With Stillinger-Weber (force field), we obtain for ordered ZnSe₀.₅Te₀.₅ (space group P4̄m2) (under uniaxial strain of +2% in the [110] direction, other dimensions fixed) an elastic strain energy of 3.340 meV/atom and an applied uniaxial stress (σ > 0 for tension) of 2.058 GPa.

With DFT (PBEsol), we obtain for β-Si3N4 (space group P63/m) (+2% uniaxial strain along [0001]) (remark: doubtful) an elastic strain energy of 6.132 meV/atom.

With PET-OMat-S (machine-learned potential), we obtain for In₃Al₄P₃As₄ (space group R3m) (-1.6% [0001] uniaxial strain) an elastic strain energy of 2.197 meV/atom and an applied uniaxial stress (σ > 0 for tension) of -1.783 GPa.

Calculations on cubic SrTiO3 (space group Pm-3m) (+0.75% biaxial strain in the (001) plane) with r2SCAN meta-GGA yield an elastic strain energy of 1.517 meV/atom and an average in-plane stress (tensile positive) of 2.839 GPa.

With DFT (PBE), we obtain for InGaO₃ (space group Cm) (-1% [010] uniaxial strain) (remark: doubtful: it includes the strain energy of another functional's geometry) an elastic strain energy of 3.955 meV/atom.

With CHGNet 0.3.0 (machine-learned potential), we obtain for strontium magnesium fluoride (space group Cmc2₁) ((001) in-plane biaxial strain of -1%) an elastic strain energy of 0.736 meV/atom and an average in-plane stress (tensile positive) of -0.919 GPa.

Calculations on Al₅InN₆ (space group P3̄m1) (+5.4% shear deformation between [11̄00] and [0001]) with DFT-LDA yield an elastic strain energy of 13.78 meV/atom and a shear stress τ of 9.291 GPa.

With PET-OMat-S (machine-learned potential), we obtain for Fe₂Co₃Ni₃ (space group Fmmm) (-1.5% [010] uniaxial strain) an elastic strain energy of 0.845 meV/atom and an applied uniaxial stress (σ > 0 for tension) of -1.611 GPa.

With GFN1-xTB (tight binding), we obtain for Ge3Si5 (space group Amm2) (-1% biaxial strain in the (100) plane) an elastic strain energy of 2.222 meV/atom and an average in-plane stress (tensile positive) of -1.564 GPa.

With SevenNet-0 (machine-learned potential), we obtain for dwornikite (H₂NiSO₅) (+2% [001] uniaxial strain) an elastic strain energy of 0.907 meV/atom and an applied uniaxial stress (σ > 0 for tension) of 1.473 GPa.

Calculations on R8 germanium ((0001)-plane biaxial strain: +2.4%, cell clamped out of plane) with Tersoff (force field) (remark: doubtful: it relaxed to a cell whose proportions differ from the given one's by over 8%) yield an elastic strain energy of 31.82 meV/atom and an average in-plane stress (tensile positive) of 5.874 GPa.

With DFT (PBEsol), we obtain for Pd2Ni6GeSi7 (space group Pm) (-2.25% uniaxial strain along [010], other dimensions held) (remark: doubtful) an elastic strain energy of 5.060 meV/atom.

Calculations on Mn₂Fe₃Co₃ (space group Pmm2) (+1.2% [100] uniaxial strain) with MACE-MPA-0 (machine-learned potential) yield an elastic strain energy of 0.482 meV/atom and an applied uniaxial stress (σ > 0 for tension) of 0.884 GPa.

With CHGNet 0.3.0 (machine-learned potential), we obtain for PtVSi (space group P6₃/mmc) ((0001) in-plane biaxial strain of -1.5%) an elastic strain energy of 1.883 meV/atom and an average in-plane stress (tensile positive) of -1.206 GPa.

Calculations on Cu2CdSnO4 (space group P-3m1) (+1.6% biaxial strain in the (11-20) plane, other dimensions held) with DFT-LDA yield an elastic strain energy of 6.337 meV/atom and an average in-plane stress (tensile positive) of 4.691 GPa.

Calculations on lithium zinc thiophosphate (space group I4̄) ((001) in-plane biaxial strain of -3%) with DFT (PBEsol) yield an elastic strain energy of 3.796 meV/atom and an average in-plane stress (tensile positive) of -0.926 GPa.